PBEsol+DMFT run on trigonal CoMn9Pt2 (#164) (remark: not the ground state) finished: calculated band gap = 0.00 eV
LDA run on orthorhombic Ga2InPd3Rh3Zn3 (#35) (remark: doubtful: it includes the strain energy of another functional's geometry) finished: energy of mixing from RhPdZnGa and RhPdZnIn in the P4mm structure = 18.52 meV/atom
PET-OMat-S (machine-learned potential) run on Mg4PtAgGe2 (P-6m2) finished: formation energy = -0.27 eV per atom
PET-OMat-S (machine-learned potential) run on monoclinic ordered Ru5Si0.5Ge0.5 (#12) finished: volume = 13.9 Å³ per atom
PBEsol run on rhombohedral Co3GaMg2 (#166), -2% biaxial strain in the (0001) plane finished: volume = 13.1 Å³ per atom
r2SCAN run on WC-type NNb (#187), +4.5% shear strain between [11-20] and [1-100] (remark: doubtful) finished: electron-phonon coupling constant λ = 0.072, electrons' mean free path at 300 K = 35.39 nm; vs measured: unstrained NNb (phase not stated): electron–phonon coupling constant = 0.95 (femtosecond pump-probe reflectivity)
rVV10 run on AsSb3Se4Te2 (R3m) (remark: doubtful: the gap is so narrow that the bands may be crossed or inverted) finished: calculated band gap = 0.13 eV
MACE-MPA-0 (machine-learned potential) run on orthorhombic B3V2 (#63) (remark: without LO-TO splitting) finished: highest zone-center phonon = 910 cm⁻¹
r2SCAN run on orthorhombic AlAs3BIn (#31), on the lattice of InAlBP3 finished: calculated band gap = 0.39 eV
PBEsol run on orthorhombic O4SiTi (#65) finished: electron effective mass = 0.82 electron masses
PBEsol run on monoclinic CuNbO3 (#12), +1.6% biaxial strain in the (001) plane (remark: doubtful) finished: static dielectric constant = 18.3
LDA run on tetragonal Au4HfMn (#123), at 4 GPa finished: density of states within about 0.2 eV of the Fermi level = 0.432 states/eV per atom, spin polarisation near the Fermi level = 18.77 %, largest spin moment on one atom = 3.727 μB